Task: estimate the r2SCAN+rVV10 result for a surface W atom (bonded to H and 10 W, and to C of the adsorbate; level with the adsorbate-free surface's top heavy atom) beside intact adsorbed Hf(NEtMe)4 on adsorbate-free W(110) (adsorbate coverage of 0.67 per nm²).
Answer: r(W-H) 2.11 Å, shortest W–W bond 2.68 Å, upper end of the W–W bond-length range 3.20 Å and surface–adsorbate W–C bond length 2.73 Å